Simulation summary

r²SCAN predicts that AuSi3 on top of a-ZrO2 (remark: a learned potential made the glass; this method failed a lab check: effective work function on HfO₂) has an effective work function of 3.89 eV.
r²SCAN gives Hf3Ir on amorphous ZrO2 (remark: a learned potential made the glass; this method failed a lab check: effective work function on HfO₂) an effective work function of 3.65 eV.
r²SCAN predicts that Sb3V on top of a-SiO2 (remark: a learned potential made the glass) has an effective work function of 4.39 eV, a work function of the parted electrode of 4.44 eV and a unrelaxed work of separation of 0.026 J/m².
r²SCAN predicts that CoPd on top of a-SiO2 (remark: a learned potential made the glass) has an effective work function of 4.62 eV, a work function of the parted electrode of 4.71 eV and a unrelaxed work of separation of 0.551 J/m².
r²SCAN gives CoNi on top of a-HfO2 (remark: a learned potential made the glass; this method failed a lab check: effective work function on HfO₂) an effective work function of 4.34 eV.
r²SCAN gives Mg on top of a-Al2O3 (remark: a learned potential made the glass; this method failed a lab check: effective work function on HfO₂) an effective work function of 3.41 eV.
r²SCAN predicts that Al3Ta on top of a-Al2O3 (remark: a learned potential made the glass; this method failed a lab check: effective work function on HfO₂) has an effective work function of 3.68 eV.
r²SCAN gives OsSn on top of a-ZrO2 (remark: a learned potential made the glass; this method failed a lab check: effective work function on HfO₂) an effective work function of 4.41 eV.
r²SCAN predicts that AgHf on top of a-ZrO2 (remark: a learned potential made the glass; this method failed a lab check: effective work function on HfO₂) has an effective work function of 3.70 eV.
r²SCAN predicts that W3Mg on top of a-Al2O3 (remark: a learned potential made the glass; this method failed a lab check: effective work function on HfO₂) has an effective work function of 3.50 eV.
r²SCAN predicts that Tc3Al on top of a-ZrO2 (remark: a learned potential made the glass; this method failed a lab check: effective work function on HfO₂) has an effective work function of 4.03 eV.
r²SCAN predicts that GaLa on top of a-ZrO2 (remark: a learned potential made the glass; this method failed a lab check: effective work function on HfO₂) has an effective work function of 3.58 eV.
r²SCAN gives Zr3Mo on top of a-HfO2 (remark: a learned potential made the glass; this method failed a lab check: effective work function on HfO₂) an effective work function of 3.53 eV.
r²SCAN predicts that OsRu on top of a-ZrO2 (remark: a learned potential made the glass; this method failed a lab check: effective work function on HfO₂) has an effective work function of 4.51 eV.
r²SCAN predicts that Co3Cu on top of a-HfO2 (remark: a learned potential made the glass; this method failed a lab check: effective work function on HfO₂) has an effective work function of 4.21 eV.
r²SCAN predicts that OsPt on top of a-ZrO2 (remark: a learned potential made the glass; this method failed a lab check: effective work function on HfO₂) has an effective work function of 4.80 eV.
r²SCAN predicts that Pt3Ba on amorphous SiO2 (remark: a learned potential made the glass) has an effective work function of 3.10 eV, a work function of the parted electrode of 2.09 eV and a unrelaxed work of separation of 0.968 J/m².
r²SCAN gives AgTi on top of a-Al2O3 (remark: a learned potential made the glass; this method failed a lab check: effective work function on HfO₂) an effective work function of 3.81 eV.
r²SCAN gives Ti3W on top of a-HfO2 (remark: a learned potential made the glass; this method failed a lab check: effective work function on HfO₂) an effective work function of 3.59 eV.
r²SCAN predicts that Re3Zr on top of a-ZrO2 (remark: a learned potential made the glass; this method failed a lab check: effective work function on HfO₂) has an effective work function of 3.91 eV.
r²SCAN predicts that Al3Pt on amorphous ZrO2 (remark: a learned potential made the glass; this method failed a lab check: effective work function on HfO₂) has an effective work function of 3.65 eV.
r²SCAN gives Cu on top of a-SiO2 (remark: a learned potential made the glass) an effective work function of 4.17 eV, a work function of the parted electrode of 4.37 eV and a unrelaxed work of separation of 0.591 J/m².
r²SCAN predicts that NbPt on top of a-SiO2 (remark: a learned potential made the glass) has an effective work function of 4.26 eV, a work function of the parted electrode of 4.27 eV and a unrelaxed work of separation of 1.18 J/m².
r²SCAN predicts that Ni3Zn on amorphous Al2O3 (remark: a learned potential made the glass; this method failed a lab check: effective work function on HfO₂) has an effective work function of 4.30 eV.